Simulation summary

Fe2Ni9Pb in P4/mmm / mBEEF / electronic density of states near the Fermi level (within about 0.4 eV) 0.577 states/eV per atom / spin polarization near the Fermi level -51.75 % / highest spin magnetic moment among all atomic sites 3.180 μ_B